Calculated properties

At the PBEsol on r2SCAN geometries level, Cd diffusing by the vacancy mechanism in V2N [P-31m] (occupying the V lattice site, associated with a missing V atom) (remark: not checked against measurements; activation energies built on it missed their lab check) shows an Em (3D) of 3.01 eV and a peak energy of the highest impurity–vacancy exchange step, measured from the most strongly bound impurity–vacancy pair of 1.24 eV.